DFT results

non-crystalline InGaZnO4, O atom (bonded to 1 In, 2 Ga and 1 Zn at 1.85 to 2.21 Å), defect-free, quenched sample 6 by DFT (r2SCAN) (remark: such values missed their lab check; a learned potential made the glass) => ¹⁷O quadrupole coupling constant (C_Q) -1.99 MHz, asymmetry ηQ of the quadrupole coupling tensor 0.45